Relaxed structures from a DFT study of the reaction GaCl2* + H* → GaCl* + HCl(g) (elimination from an adsorbed fragment; the group's Cl leaves with the other site's H) at two bonded surface atoms (Ga-H and N-GaCl2) on otherwise clean GaN(10-10)

They can include metastable forms and reference structures, such as a clean host or a free molecule. Learned potentials proposed many of the starting structures, and made any amorphous part.

A slab (ClGa49H16N48), relaxed in r2SCAN+rVV10 with the first 48 atoms held:
114
Lattice="12.7076 0 0 0 10.3482 0 0 0 25" pbc="T T F"
H 0 4.658 6
H 3.177 4.658 6
H 6.354 4.658 6
H 9.531 4.658 6
H 0 9.832 6
H 3.177 9.832 6
H 6.354 9.832 6
H 9.531 9.832 6
H 0 2.281 6.529
H 3.177 2.281 6.529
H 6.354 2.281 6.529
H 9.531 2.281 6.529
H 0 7.455 6.529
H 3.177 7.455 6.529
H 6.354 7.455 6.529
H 9.531 7.455 6.529
Ga 0 0 7.483
Ga 3.177 0 7.483
Ga 6.354 0 7.483
Ga 9.531 0 7.483
N 0 1.949 7.483
N 3.177 1.949 7.483
N 6.354 1.949 7.483
N 9.531 1.949 7.483
Ga 0 5.174 7.483
Ga 3.177 5.174 7.483
Ga 6.354 5.174 7.483
Ga 9.531 5.174 7.483
N 0 7.123 7.483
N 3.177 7.123 7.483
N 6.354 7.123 7.483
N 9.531 7.123 7.483
Ga 1.589 2.587 8.4
Ga 4.765 2.587 8.4
Ga 7.942 2.587 8.4
Ga 11.119 2.587 8.4
N 1.589 4.536 8.4
N 4.765 4.536 8.4
N 7.942 4.536 8.4
N 11.119 4.536 8.4
Ga 1.589 7.761 8.4
Ga 4.765 7.761 8.4
Ga 7.942 7.761 8.4
Ga 11.119 7.761 8.4
N 1.589 9.71 8.4
N 4.765 9.71 8.4
N 7.942 9.71 8.4
N 11.119 9.71 8.4
N 1.593 1.928 10.223
N 4.765 1.922 10.215
N 7.938 1.928 10.223
N 11.119 1.925 10.224
Ga 1.585 5.131 10.242
Ga 4.766 5.138 10.232
Ga 7.946 5.131 10.242
N 1.589 7.096 10.222
N 4.766 7.099 10.221
N 7.941 7.096 10.222
N 11.119 7.096 10.222
Ga 1.587 10.312 10.244
Ga 4.765 10.309 10.244
Ga 7.944 10.312 10.244
Ga 11.119 10.308 10.246
Ga 11.119 5.131 10.251
Ga 0.004 2.584 11.111
Ga 3.191 2.572 11.127
Ga 6.34 2.572 11.128
Ga 9.527 2.585 11.111
Ga 0 7.761 11.11
Ga 3.177 7.77 11.104
Ga 6.354 7.77 11.104
Ga 9.531 7.761 11.11
N 0.003 4.522 11.171
N 3.184 4.515 11.15
N 6.346 4.515 11.151
N 9.528 4.522 11.17
N 0 9.696 11.162
N 3.175 9.701 11.159
N 6.356 9.701 11.159
N 9.531 9.697 11.163
N 0.003 1.906 13.004
N 3.188 1.916 12.993
N 6.343 1.916 12.994
N 9.528 1.906 13.004
Ga 3.161 5.128 13.019
Ga 6.369 5.128 13.021
N 0.001 7.074 13.001
N 3.178 7.073 12.992
N 6.352 7.073 12.992
N 9.529 7.074 13.001
Ga 0.004 5.128 13.098
Ga 9.527 5.128 13.098
Ga 0.001 10.305 13.088
Ga 3.173 10.317 13.085
Ga 6.358 10.317 13.085
Ga 9.531 10.306 13.088
Ga 1.601 2.715 13.644
Ga 7.93 2.714 13.645
Ga 11.119 2.721 13.642
Ga 1.591 7.897 13.637
Ga 4.765 7.901 13.638
Ga 7.94 7.897 13.637
Ga 11.119 7.896 13.639
Ga 4.765 2.6 13.862
N 1.609 4.515 13.897
N 4.765 4.513 13.879
N 7.923 4.514 13.896
N 11.12 4.512 13.897
N 1.589 9.687 13.885
N 4.765 9.687 13.863
N 7.942 9.687 13.885
N 11.119 9.687 13.888
Ga 4.749 5.012 15.817
Cl 4.757 2.295 16.087
